{"formula": "tetragonal Mo6AlPt", "sg": "P-4m2", "case": "2:2 superlattice", "xc": "DFT-PBEsol", "density of states within about 0.4 eV of the Fermi level [states/eV per atom]": 0.765}
{"formula": "monoclinic ZrNbMo2SiGe", "sg": "Pm", "case": "1:1 superlattice", "xc": "hybrid DFT (HSE06)", "density of states within about 0.4 eV of the Fermi level [states/eV per atom]": 0.463}
{"formula": "monoclinic Cd2Ti4SiC", "sg": "P2/m", "case": "1:1 superlattice", "xc": "DFT-PBEsol", "density of states within about 0.4 eV of the Fermi level [states/eV per atom]": 0.636}
{"formula": "orthorhombic CuAsSe", "sg": "Pnma", "xc": "DFT (LDA)", "density of states within about 0.4 eV of the Fermi level [states/eV per atom]": 0.153}
{"formula": "hcp Au", "sg": "P6_3/mmc", "xc": "hybrid DFT (HSE06)", "density of states within about 0.4 eV of the Fermi level [states/eV per atom]": 0.245, "shear modulus (Hill average) [GPa]": 29.08, "Young's modulus (Hill average) [GPa]": 81.84, "elastic constant C11 [GPa]": 193.2, "elastic constant C12 [GPa]": 138.0, "elastic constant C13 [GPa]": 113.5, "experiment": "Au (Fm-3m): shear modulus = 27.6 GPa, Young's modulus = 82.7 GPa (wrought)"}
{"formula": "cubic CuAl", "sg": "Pm-3m", "xc": "DFT (r2SCAN)", "density of states within about 0.4 eV of the Fermi level [states/eV per atom]": 0.296}
{"formula": "monoclinic ScTi2Co", "sg": "P2_1/m", "xc": "optB88-vdW", "density of states within about 0.4 eV of the Fermi level [states/eV per atom]": 1.285}
{"formula": "CaIrO3", "sg": "Cmcm", "xc": "DFT-PBEsol", "density of states within about 0.4 eV of the Fermi level [states/eV per atom]": 0.501, "largest spin moment on one atom [μB]": 0.205}